r2SCAN on HSE06 geometries predicts that a vacancy of In next to a vacancy of P in zinc-blende InP (F-43m) (charge -1, spin 1/2, about C3v symmetry, nucleus: P with 4 In at 2.53 to 2.58 Å, 2.53 Å from the atom with the most spin, mean of 3 alike) (remark: this charge is never the stable one; the isotropic part lacks core polarization) has an A_iso(³¹P) of 35.5 MHz and an anisotropic part of the ³¹P hyperfine tensor, (A∥ − a_iso)/2 of 10.8 MHz.
DD-PBE0 on HSE06 geometries gives a nearest-neighbor V_P–V_Ga pair in gallium phosphide (charge -3, spin 1/2, about Cs symmetry, nucleus: P with 4 Ga at 2.36 to 2.37 Å, 6.03 Å from the atom with the most spin, mean of 2 alike) (remark: the isotropic part lacks core polarization) an A_iso(³¹P) of 66.8 MHz and an anisotropic part of the ³¹P hyperfine tensor, (A∥ − a_iso)/2 of 4.59 MHz.